Calculated properties

| compound | space group | case | functional | density of states within about 0.4 eV of the Fermi energy [states/eV per atom] |
|---|---|---|---|---|
| Th5Pb3 | P63/mcm | gallium-on-lead substitution, 1 in 12 | r²SCAN | 0.801 |